LiLa$_{2}$RuO$_{6}$ (space group P2$_{1}$/c, No. 14), under biaxial strain of -1.5% in the (010) plane by PBE+rVV10L → net magnetization 0.30 μB per atom
Lu$_{2}$GaP$_{3}$ (space group P-6m2, No. 187) by DFT (LDA) → ΔH$_{f}$ -0.89 eV per atom
V4WCN4 (space group #156) by DFT (PBE) → calculated band-gap energy 0.00 eV
GaAl$_{2}$Sb$_{3}$ (space group P3m1, No. 156) by DFT (LDA) → cell volume per atom 28.2 Å^3/atom